Calculated properties

r²SCAN+SOC predicts that cadmium incorporated on the gold sublattice in hexagonal SrAu2Ga (P63/mmc) (1 in 16) has a density of states within about 0.4 eV of the Fermi level of 0.432 states/eV per atom.